{"compound": "FrKAg2Te2", "space_group": "P-3m1", "system": "S substituting for Te, 1 in 8", "method": "SCAN", "calculated max. energy gap near EF [eV]": 0.499, "calculated energy gap between occupied and unoccupied states [eV]": 0.499}
{"compound": "Ga4TeSeS2", "space_group": "Pm", "system": "isolated sheet, 2-layer slab", "method": "LDA", "calculated energy band gap [eV]": 1.19}
{"compound": "Nb2BAs", "space_group": "P63/mmc", "system": "Sb substituting for As, 1 in 8", "method": "r2SCAN+SOC", "near-Fermi-level density of states (DOS, window half-width ≈ 0.4 eV) [states/eV per atom]": 0.292}
{"compound": "LaMo2Si2C", "space_group": "P4/mmm", "method": "PBEsol", "elastic modulus C33 [GPa]": 300.9, "elastic modulus C44 [GPa]": 97.26, "VRH Poisson's ratio": 0.247}
{"compound": "Sc6PTe3Se2", "space_group": "C2/m", "system": "neutral Te vacancy (site 1 of 2), 36-atom cell", "method": "BLYP", "near-Fermi-level density of states (DOS, window half-width ≈ 0.4 eV) [states/eV per atom]": 0.567}
{"compound": "(100) CsNa2TaS4 surface", "space_group": "I-42m", "system": "3.6 Å thin film", "method": "PET-MAD-S 1.6+D3(BJ) (machine-learned potential)", "γ_surf [J m⁻²]": 0.36}
{"compound": "FrCsMn2Br6", "space_group": "P-6m2", "method": "PBEsol", "remark": "not the ground state", "GH [GPa]": 6.61, "E_VRH [GPa]": 17.32, "highest phonon frequency at q = 0 for the cell used in the calculation [1/cm]": 222.1, "maximum site-projected spin moment [Bohr magnetons]": 4.370, "magneto-crystalline anisotropy energy per atom (positive values indicate an easy axis) [meV/atom]": -0.025, "magnetocrystalline anisotropy energy per unit volume (positive values favor an easy axis) [MJ/m³]": -0.127}
{"compound": "(11-20) BaOsF6 surface", "space_group": "R-3", "system": "3.7 Å thin film", "method": "HSE06", "remark": "doubtful: it includes the strain energy of another functional's geometry", "γ_surf [J m⁻²]": 0.18}